Computed values

Formula & Space group & System & Method & Remark & Result \\
\hline
F on O's site in amorphous In-Ga-Zn oxide (In:Ga:Zn = 4:2:3) & - & mean over sites & HISS & a learned potential made the glass; not checked against measurements; the sites that gave a value needn't be typical & energy of reaction of ½F$_{2}$ with the oxygen vacancy of charge +2 to give a filled site of charge +1 (Fermi level at the bottom of the conduction band, negative if energetically favourable) -5.13 eV \\
hexagonal BeO (beryllium oxide) & P6$_{3}$mc & (0001) ESF & r2SCAN meta-GGA & not checked against measurements & planar fault energy 115 mJ/m²; unrelaxed fault energy 117 mJ/m² \\
gas-phase reaction SiCl3(CH2CH2CH3) + Si(O)(OSiH3)3 → SiCl3(CH2CH2CH2) + Si(OH)(OSiH3)3 & - & second reactant: a molecular model of a non-bridging oxygen, which is an Si-O radical; surface modeled: silica & transition-state theory with Eckart tunneling on ωB97M-V//ωB97X-D3(BJ) & not checked against measurements; overstated, as the saddle lies below the reactants & log₁₀ reaction probability per collision (100 °C, high-pressure limit) -5.6; log₁₀ reaction probability per collision (200 °C, high-pressure limit) -6.2; log₁₀ reaction probability per collision (300 °C, high-pressure limit) -6.5; log₁₀ reaction probability per collision (400 °C, high-pressure limit) -6.7 \\
surface-hydroxylated (111)-oriented MgO with 13.1 OH/nm² in bridging positions, modified by adsorption of 4.4 HF/nm² & - & removal of one surface atom as MgF2(g), 0.92 nm² cell & RPBE//r2SCAN+rVV10 & not checked against measurements; a rebuilt layer, which a real surface needn't reach; an upper bound & minimum removal energy over the sites sampled, any ligands coming from the surface 5.55 eV \\
amorphous In-Zn oxide (In:Zn = 1:5) & - & H atom (neighbours Zn at 1.63 Å (which has 3 O), Zn at 1.72 Å (3 O); nearest O at 2.42 and 2.96 Å) at an O vacancy holding one H (charge +1; as H on metal; the missing O was bonded to 4 Zn; nearest metals Zn at 1.9 Å, Zn at 2.0 Å, Zn at 2.0 Å, Zn at 2.8 Å and Zn at 3.1 Å) & HSE06 on r2SCAN geometries & such values missed their lab check, which had only other elements; a learned potential made the glass & electric quadrupole coupling constant C_Q of the ²H nucleus 0.056 MHz; EFG tensor asymmetry 0.65 \\
SiHCl adsorbed on Si-terminated ZrSi2(021) (axes c < a < b) & - & - & rev-vdW-DF2 & this method missed its lab check; some starts fell apart, so it may be short-lived & reaction energy to form it from the gases SiH$_{4}$, HCl and H$_{2}$ -1.65 eV \\
am-InGaZnO$_{4}$ & - & Ga atom (with a share of the trapped electrons; neighbours O at 1.84, 1.88 and 1.89 Å; nearest metal In at 2.63 Å; 2.2 Å from the defect) at an O vacancy holding one H (charge -1; as H on metal; the missing O was bonded to 1 In and 3 Ga; nearest metals Ga at 2.0 Å, Ga at 2.2 Å, Ga at 2.5 Å, In at 2.5 Å and In at 2.9 Å) & HSE06 ΔSCF on r2SCAN geometries & not checked against measurements; a learned potential made the glass; metals trap two of the electrons, and in HSE06 such forms are almost never as stable as charge +1; without the cell's charged background, about 0.2 eV higher per unit of positive charge & Ga 2p binding energy relative to the average for gallium in the defect-free film -0.30 eV \\
t-HfO$_{2}$ (P42/nmc) & - & clamped to the polar phase's (101) plane at -2% biaxial strain, in its own lowest orientation & r2SCAN+rVV10 & - & average dynamical charge of Hf, Born (transverse) 5.27 e; average dynamical charge of O, Born (transverse) -2.64 e \\
4H-silicon carbide & - & point defect Fe$_{\mathrm{Si}}$, 4H polytype, hexagonal (h) Si site, charge +1, 1 unpaired electron & HSE06 (partly with r2SCAN force constants) + T-matrix & not checked against measurements; the defect's scattering is probably a little low; a weak resonance can come from the cell's size; leaves out scattering by the defect's spin or reorientation; from a small supercell, whose images affect the defect strongly & resonance frequency for phonon scattering 6.0 THz \\
monoclinic zirconia & - & F$_{\mathrm{i}}$–H$_{\mathrm{i}}$, charge 0, C1 symmetry, local vibrational mode: the 2nd highest of 2, a bend or wag of H across its bond to O & r2SCAN meta-GGA & the structure may be metastable in r2SCAN & change in harmonic vibrational frequency on ¹⁸O labelling of one ¹⁶O lying 0.97 Å from the H of the defect -4.6 cm⁻¹ \\
extra Ca atom in amorphous SiOₓ with x = 1.5 & - & mean over cells' lowest sites & PBEsol on r2SCAN geometries & not checked against measurements; the glass is a bond-switching model; charge or spin leaves the guest in some cells & (+/0) defect level above the top of the valence band 1.46 eV \\
methylated a-SiO$_{2}$ representing SiOCH, with surface densities of 2.8 nm⁻² for Si-CH$_{3}$ and 1.4 nm⁻² for OH & - & reaction [C2H3O2]* + Ru(dmbd)(CO)3 → [C2H3O2]Ru(dmbd)(CO)2* + CO (Ru(dmbd)(CO)3 = tricarbonyl(2,3-dimethylbutadiene)ruthenium) at a full inhibitor layer of acetic acid (bound by AcOH + OH* → C2H3O2* + H2O; 0.7 per nm²), 1.45 nm² cell & rev-vdW-DF2//r2SCAN+rVV10 & not checked against measurements; one patch of a glass that a learned potential made; the slab may have a lower form & reaction energy to the adsorbed products, relative to the separated reactants 1.19 eV; ΔE$_{r}$ for non-interacting reactants going to non-interacting products 1.11 eV \\